In3Ga2P3Sb2 (Cm), (010) surface, 8.4 Å film
functional: HISS
calculated smallest direct gap: 2.003 eV

rhombohedral scandium trifluoride (#167), neutral Vac_Sc, 32-site supercell
functional: MS1
calculated widest gap near the Fermi level: 3.814 eV
calculated gap between filled and empty levels: 1.838 eV

Cr2Co5Ni (I4/mmm)
functional: MEAM (force field)
shear modulus (Hill average): 75.56 GPa
Young's modulus (Hill average): 202.6 GPa
highest zone-centre vibration of the computed cell: 257.7 cm⁻¹
energy of mixing from CrNi3 and CrCo3 in the Pm-3m structure: -9.155 meV/atom
Poisson's ratio (Hill average): 0.341
longitudinal speed of sound in a polycrystal: 6.051 km/s

monoclinic Br6 Re1 Tl2 (#12), sheet, layer count 1
functional: SCAN
remark: not the ground state
net moment: 0.33 μB per atom